Formula; Symmetry; Method; Transverse speed of sound in a polycrystal [km/s]; Elastic Debye temperature [K]
Ta3VPt4Al4; P-43m; BEEF-vdW; 2.514; 317.6
InAl₅As₆; #162; PET-OMAD-S (machine-learned potential); 2.098; 264.5